Simulation summary

r²SCAN predicts that a single C atom inserted into amorphous Ru37Ta37N26 (in one cell, at the highest saddle of the easiest endless path, with nearby atoms Ru 1.85, Ru 1.87, Ta 2.30, Ta 2.50, Ta 2.51 Å away) (remark: a learned potential made the glass) has an imaginary vibrational frequency of C in the fixed host, lowest of three modes of 100 cm^-1, a vibrational wavenumber of C in the frozen host (intermediate of three modes) of 393 cm^-1 and a vibrational frequency ν_max of C (highest of 3 modes, fixed host) of 928 cm^-1.